| Crystal | System | Functional | Remark | Ead (negative values indicate attraction to the surface) [eV] |
|---|---|---|---|---|
| TaCl5 on p(2×2)-O/Ru(0001), 0.25 ML O in hcp hollows | molecular adsorption, coverage 0.99 nm⁻² | r2SCAN+rVV10 | not checked against measurements | -3.10 |
| WF6 adsorbed on hydroxylated hexagonal La2O3(0001) with 10.0 OH per nm² | molecular adsorption, coverage 0.83 nm⁻² | ωB97M-V//r2SCAN+rVV10 | not checked against measurements; partly dissociated, with a bond stretched by over 18%; one of several forms of this termination; the surface is metastable, as it has a lower form; a bond of the surface opens | -3.73 |